| crystal | space group | case | theory | remark | result |
|---|---|---|---|---|---|
| Hg5S3Se2 | R3m | (11-20) surface, 8.5 Å film | PBEsol | - | theoretical direct band gap 0.738 eV |
| C4HfMoSi2 | P3m1 | neutral C vacancy (V_C) (next to 1 Mo and 3 Si), periodic cell with 32 atoms | PBEsol | doubtful | near-Fermi-level density of states (DOS, window half-width ≈ 0.4 eV) 0.233 states/eV per atom |
| (001) B20 CrSi surface | - | 6.9 Å slab | PBE | doubtful | ⟨d_NN⟩ 2.374 Å; z_max − z_min of the slab's atomic positions 5.429 Å; smallest interatomic separation 2.337 Å |
| (110) zinc-blende CdO surface | - | 5.5 Å slab | r2SCAN+D4 | - | electron affinity 4.7 eV |